DFT results

At the B3LYP-D4/C-PCM with no outer waters level, aqueous [Cu(C2H2O2S)(H2O)3] (square pyramidal, doublet, ligand bound by 1 carboxyl O and 1 thiol S; ligand, in any protonation state: thioglycolate) shows a bond length from Cu to the ligand's carboxyl O of 1.955 Å, a bond length from Cu to the ligand's thiol S of 2.264 Å, a shortest bond length from Cu to water of 2.078 Å and a longest bond length from Cu to water of 2.361 Å.

According to B3LYP-D4/C-PCM with no outer waters, the monoanion [Cu(C7H3NO4)(H2O)]⁻ in water solution (distorted T-shaped, singlet, ligand bound by 1 carboxyl O and 1 ring N; ligand, in any protonation state: dipicolinate) has a bond length from Cu to the ligand's carboxyl O of 1.961 Å, a bond length from Cu to the ligand's ring N of 2.201 Å and a bond length from Cu to water of 1.964 Å.

At the B3LYP-D4/C-PCM with no outer waters level, aqueous [Cu(C6H12NO4)(H2O)] (roughly tetrahedral, singlet, ligand bound by 1 alcohol OH, 1 amine N and 1 carboxyl O, protonated at alcohol O and coordinated alcohol O; ligand, in any protonation state: bicinate) shows a bond length from Cu to the ligand's carboxyl O of 2.024 Å, a bond length from Cu to the ligand's amine N of 2.252 Å, a bond length from Cu to the ligand's alcohol OH of 2.353 Å and a bond length from Cu to water of 2.028 Å.

At the B3LYP-D4/C-PCM with no outer waters level, [Cu(CHO2)(H2O)2](aq) (distorted T-shaped, singlet, ligand bound by 1 carboxyl O; ligand, in any protonation state: formate) shows a bond length from Cu to the ligand's carboxyl O of 1.921 Å, a shortest bond length from Cu to water of 1.967 Å and a longest bond length from Cu to water of 2.372 Å.

According to B3LYP-D4/C-PCM with no outer waters, [Cu(C4H4O4)(H2O)5](aq) (octahedral, doublet, ligand bound by 1 carboxyl O; ligand, in any protonation state: succinate) has a bond length from Cu to the ligand's carboxyl O of 1.958 Å, a shortest bond length from Cu to water of 2.035 Å and a longest bond length from Cu to water of 2.369 Å.

According to B3LYP-D4/C-PCM with no outer waters, aqueous [Cu(C2H3O2)(H2O)] (linear, singlet, ligand bound by 1 carboxyl O; ligand, in any protonation state: acetate) has a bond length from Cu to the ligand's carboxyl O of 1.873 Å and a bond length from Cu to water of 1.923 Å.